DFT results

We ran B2GP-PLYP-D3(BJ)//ωB97X-D3(BJ) on the dissociative attachment process e + Ru(O)H → O⁻ + RuH in the gas phase (remark: not checked against measurements) and found that its thermochemical threshold energy at 0 K is 3.73 eV.
We ran ωB97M-V//ωB97X-D3(BJ) on the gas-phase ion-pair formation e⁻ + RuCpH(CO) → RuCp(CO)⁺ + H⁻ + e⁻ (remark: not checked against measurements) and found that its thermochemical threshold energy at 0 K is 8.61 eV.
When the electron-impact fragmentation of AsH₂ gas into the cation AsH⁺ and the atomic anion H⁻ is calculated with ωB97M-V//ωB97X-D3(BJ) (remark: not checked against measurements), the thermochemical threshold energy at 0 K is 11.60 eV.
When the reaction SiCl₄(g) + e⁻ → SiCl₃⁻(g) + Cl(g) is calculated with PBE0-D3(BJ)//ωB97X-D3(BJ) (remark: not checked against measurements), the thermochemical threshold energy at 0 K is 1.76 eV.
When the gas-phase dissociative electron attachment e⁻ + AlMeEt → AlMe + C2H5⁻ is calculated with r2SCAN-D4//ωB97X-D3(BJ) (remark: not checked against measurements), the thermochemical threshold energy at 0 K is 2.17 eV.
We ran PBE0-D3(BJ)//ωB97X-D3(BJ) on fragmentation of a free Mg(O₂CH) molecule into Mg⁺ + O₂CH⁻ by inelastic electron scattering (remark: not checked against measurements) and found that its thermochemical threshold energy at 0 K is 7.86 eV.
We ran B2GP-PLYP-D3(BJ)//ωB97X-D3(BJ) on the gas-phase dissociative ionization e⁻ + SiH2I → SiH2⁺ + I + 2 e⁻ (remark: not checked against measurements) and found that its thermochemical threshold energy at 0 K is 11.24 eV.
We ran ωB97M-V//ωB97X-D3(BJ) on the gas-phase dissociative ionization e⁻ + GaClI → GaI⁺ + Cl + 2 e⁻ (remark: not checked against measurements) and found that its thermochemical threshold energy at 0 K is 11.24 eV.